According to DFT (PBEsol), orthorhombic MgO4Zn3 (space group #38) has a volume of 12.4 Å³ per atom.
According to DFT (PBE), tetragonal GeSi2Sn (space group #115) (biaxial ε_∥ = +2.4%, (001) plane) has a volume of 25.6 Å³ per atom.
According to DFT (PBEsol), trigonal GeSe3Sn2 (space group #164) has a volume of 24.7 Å³ per atom.
According to DFT (PBE), tetragonal FeGeNb4 (space group #124) has a volume of 16.7 Å³ per atom.